Calculated properties

[rev-vdW-DF2] pristine (110) surface of rutile SnO2, ordered monolayer of the carboxylic acid C12H25NO2 (R-COOH → RCOO* + H*, R = 11-aminoundecyl, H* on a surface anion), Γ = 3.11 molecules nm⁻², 2/cell (remark: this kind of calculation missed its lab check; sensitive to the slab's thickness; such tilts were far too large): average cant angle of the tails, measured from the surface normal = 55 °
[rev-vdW-DF2] bare Al(111), ordered monolayer of the thiol C6HF5S (R-SH → RS* + ½ H2, R = pentafluorophenyl), 4.15 molecules per nm², 2 per cell (remark: this kind of calculation missed its lab check; such tilts were far too large): average cant angle of the tails, measured from the surface normal = 16 °
[rev-vdW-DF2] adsorbate-free RuO2(110), ordered monolayer of the amine C4H11N (R-NH2 → RNH2*, R = butyl), Γ = 3.4 molecules nm⁻², 2/cell (remark: this kind of calculation missed its lab check; r2SCAN+rVV10's magnetism here may be an artefact; such tilts were far too large; without spin, though the layer may be magnetic): average cant angle of the tails, measured from the surface normal = 52.5 °
[rev-vdW-DF2] pristine Au(111), ordered monolayer of the amine C8H19N (R-NH2 → RNH2*, R = octyl), Γ = 5.49 molecules nm⁻², 2/cell (remark: this kind of calculation missed its lab check; such tilts were far too large; without the herringbone reconstruction; not every molecule is bonded to the surface): average cant angle of the tails, measured from the surface normal = 27 °